ordered Hf0.5Zr0.5O2 (space group Pc), complex of lanthanum substituting for hafnium and tungsten substituting for hafnium, polar orthorhombic phase, Hf and Zr in alternate (001) planes, charge -2, spin 3/2, about C1 symmetry, nucleus: W with 6 O at 2.07 to 2.19 Å, part of the defect and with the most spin by DD-PBE0 on HSE06 geometries (remark: transition-metal guests' couplings missed their lab check; the orbital term is left out, and may be large; the isotropic part lacks core polarization) => axial ¹⁸³W hyperfine coupling b (A∥ = a + 2b) -2.53 MHz